At the r²SCAN level, YPt2In5 in Immm shows an Y-4d N(EF) per eV per Y atom of 0.50, a Pt-5d N(EF) per eV per Pt atom of 0.18, an In-5s N(EF) per eV per In atom of 0.072 and an In-5p N(EF) per eV per In atom of 0.26.

According to r²SCAN, InIrY2 in P4/mmm has an Y-4d N(EF) per eV per Y atom of 0.29, an Ir-5d N(EF) per eV per Ir atom of 0.81, an In-5s N(EF) per eV per In atom of 0.046 and an In-5p N(EF) per eV per In atom of 0.29.

At the r²SCAN level, Ti4CuSnC2 in P-6m2 shows a Ti-3d N(EF) per eV per Ti atom of 0.85, a Cu-3d N(EF) per eV per Cu atom of 0.16, a Sn-5s N(EF) per eV per Sn atom of 0.015, a Sn-5p N(EF) per eV per Sn atom of 0.13 and a C-2p N(EF) per eV per C atom of 0.075.

At the r²SCAN level, HfSiP in P4/nmm shows a Hf-5d N(EF) per eV per Hf atom of 0.33, a Si-3p N(EF) per eV per Si atom of 0.19 and a P-3p N(EF) per eV per P atom of 0.28.

At the r²SCAN level, Cu4Zr2HfSi4 in Immm shows a Hf-5d N(EF) per eV per Hf atom of 1.04, a Zr-4d N(EF) per eV per Zr atom of 1.09, a Cu-3d N(EF) per eV per Cu atom of 0.10 and a Si-3p N(EF) per eV per Si atom of 0.13.

At the r²SCAN level, ZnTa4Si in P4/mcc shows a Ta-5d N(EF) per eV per Ta atom of 0.70, a Zn-3d N(EF) per eV per Zn atom of 0.023 and a Si-3p N(EF) per eV per Si atom of 0.089.

According to r²SCAN, Pt4Ba2Ge3As in P-4m2 has a Ba-5d N(EF) per eV per Ba atom of 0.45, a Pt-5d N(EF) per eV per Pt atom of 0.34, a Ge-4s N(EF) per eV per Ge atom of 0.058, a Ge-4p N(EF) per eV per Ge atom of 0.58, an As-4s N(EF) per eV per As atom of 0.032 and an As-4p N(EF) per eV per As atom of 0.28.

According to r²SCAN, Mo6V3Nb2 in C2/m has a Nb-4d N(EF) per eV per Nb atom of 0.54, a V-3d N(EF) per eV per V atom of 0.81 and a Mo-4d N(EF) per eV per Mo atom of 0.36.

At the r²SCAN level, SrAu4Sn in F-43m shows a Sr-4d N(EF) per eV per Sr atom of 0.18, an Au-5d N(EF) per eV per Au atom of 0.049, a Sn-5s N(EF) per eV per Sn atom of 0.048 and a Sn-5p N(EF) per eV per Sn atom of 0.50.

According to r²SCAN, Ni2Zr3Si3 in Cmcm has a Zr-4d N(EF) per eV per Zr atom of 0.63, a Ni-3d N(EF) per eV per Ni atom of 0.42 and a Si-3p N(EF) per eV per Si atom of 0.16.

At the r²SCAN level, LaZn11Al in C2/m shows a La-5d N(EF) per eV per La atom of 0.58, a La-4f N(EF) per eV per La atom of 0.10, a Zn-3d N(EF) per eV per Zn atom of 0.006 and an Al-3p N(EF) per eV per Al atom of 0.26.

According to r²SCAN, ThSiH in Cmcm has a Th-6d N(EF) per eV per Th atom of 0.54, a Th-5f N(EF) per eV per Th atom of 0.35, a Si-3p N(EF) per eV per Si atom of 0.23 and a H-1s N(EF) per eV per H atom of 0.014.

At the r²SCAN level, VTa2B6 in P6/mmm shows a Ta-5d N(EF) per eV per Ta atom of 0.44, a V-3d N(EF) per eV per V atom of 1.19 and a B-2p N(EF) per eV per B atom of 0.078.

At the r²SCAN level, SrPt2 in Fd-3m shows a Sr-4d N(EF) per eV per Sr atom of 0.30 and a Pt-5d N(EF) per eV per Pt atom of 0.59.

At the r²SCAN level, ScMnGa in Imma shows a Sc-3d N(EF) per eV per Sc atom of 0.80, a Mn-3d N(EF) per eV per Mn atom of 0.57, a Ga-4s N(EF) per eV per Ga atom of 0.030 and a Ga-4p N(EF) per eV per Ga atom of 0.25.

According to r²SCAN, PtPdIr in P3m1 has an Ir-5d N(EF) per eV per Ir atom of 1.87, a Pd-4d N(EF) per eV per Pd atom of 1.17 and a Pt-5d N(EF) per eV per Pt atom of 1.32.

At the r²SCAN level, GaAu2MgCa in I-4m2 shows a Ca-3d N(EF) per eV per Ca atom of 0.55, an Au-5d N(EF) per eV per Au atom of 0.084, a Ga-4s N(EF) per eV per Ga atom of 0.076 and a Ga-4p N(EF) per eV per Ga atom of 0.69.

According to r²SCAN, cubic perovskite EuCsF3 has a Eu-5d N(EF) per eV per Eu atom of 0.001, a Eu-4f N(EF) per eV per Eu atom of 0.64 and a F-2p N(EF) per eV per F atom of 0.003.

According to r²SCAN, Ru2MoV3 in P4/mmm has a V-3d N(EF) per eV per V atom of 0.97, a Mo-4d N(EF) per eV per Mo atom of 0.18 and a Ru-4d N(EF) per eV per Ru atom of 0.46.

According to r²SCAN, Zn3Ta4 in P6/mmm has a Ta-5d N(EF) per eV per Ta atom of 0.54 and a Zn-3d N(EF) per eV per Zn atom of 0.015.

According to r²SCAN, ZnCuNi in I4mm has a Ni-3d N(EF) per eV per Ni atom of 0.51, a Cu-3d N(EF) per eV per Cu atom of 0.10 and a Zn-3d N(EF) per eV per Zn atom of 0.010.

According to r²SCAN, Ni2Y3Si3 in Cmcm has an Y-4d N(EF) per eV per Y atom of 0.35, a Ni-3d N(EF) per eV per Ni atom of 0.33 and a Si-3p N(EF) per eV per Si atom of 0.19.

According to r²SCAN, InAu14Cr in Amm2 has a Cr-3d N(EF) per eV per Cr atom of 0.38, an Au-5d N(EF) per eV per Au atom of 0.085, an In-5s N(EF) per eV per In atom of 0.089 and an In-5p N(EF) per eV per In atom of 0.46.

At the r²SCAN level, Pb3Pd2RhCe2La in Amm2 shows a La-5d N(EF) per eV per La atom of 0.39, a La-4f N(EF) per eV per La atom of 0.056, a Ce-5d N(EF) per eV per Ce atom of 0.40, a Ce-4f N(EF) per eV per Ce atom of 0.98, a Rh-4d N(EF) per eV per Rh atom of 0.20 and a Pd-4d N(EF) per eV per Pd atom of 0.072.

According to r²SCAN, Co4MgY in F-43m has an Y-4d N(EF) per eV per Y atom of 0.44 and a Co-3d N(EF) per eV per Co atom of 1.32.

At the r²SCAN level, Sn2PtBa in R-3m shows a Ba-5d N(EF) per eV per Ba atom of 0.46, a Pt-5d N(EF) per eV per Pt atom of 0.16, a Sn-5s N(EF) per eV per Sn atom of 0.016 and a Sn-5p N(EF) per eV per Sn atom of 0.33.

At the r²SCAN level, Mo3WVTi in P21/m shows a Ti-3d N(EF) per eV per Ti atom of 0.74, a V-3d N(EF) per eV per V atom of 0.81, a W-5d N(EF) per eV per W atom of 0.41 and a Mo-4d N(EF) per eV per Mo atom of 0.44.

According to r²SCAN, Ag5Al4 in C2/m has an Ag-4d N(EF) per eV per Ag atom of 0.054 and an Al-3p N(EF) per eV per Al atom of 0.28.

At the r²SCAN level, ZnCu4 in I4/m shows a Cu-3d N(EF) per eV per Cu atom of 0.088 and a Zn-3d N(EF) per eV per Zn atom of 0.008.

At the r²SCAN level, Zn2RhSr3 in Pnma shows a Sr-4d N(EF) per eV per Sr atom of 0.57, a Rh-4d N(EF) per eV per Rh atom of 0.40 and a Zn-3d N(EF) per eV per Zn atom of 0.007.

According to r²SCAN, Sn4ZnMg3Ba2 in P-4m2 has a Ba-5d N(EF) per eV per Ba atom of 0.14, a Zn-3d N(EF) per eV per Zn atom of 0.007, a Sn-5s N(EF) per eV per Sn atom of 0.034 and a Sn-5p N(EF) per eV per Sn atom of 0.36.

At the r²SCAN level, Y2RhAl3 in P63/mmc shows an Y-4d N(EF) per eV per Y atom of 0.82, a Rh-4d N(EF) per eV per Rh atom of 0.50 and an Al-3p N(EF) per eV per Al atom of 0.22.